rhombohedral In2B2Al3As7 (space group R3m), ε_biax = -1% in the (0001) plane
functional: r²SCAN
calculated band gap Eg: 0.00 eV

monoclinic C6H4ClNO (space group P2_1), pressurized to 1 GPa
functional: HSE06+D3(BJ)
calculated band gap Eg: 2.59 eV

Zn2SiO4 phase II, pressurized to 5 GPa
functional: PBEsol
calculated band gap Eg: 2.88 eV
experiment: Zn2SiO4 (willemite, R-3) at ambient pressure: band gap = 5.4 eV

V5Pd (space group C2/m), -1.5% biaxial strain in the (001) plane
functional: HSE06
calculated band gap Eg: 0.00 eV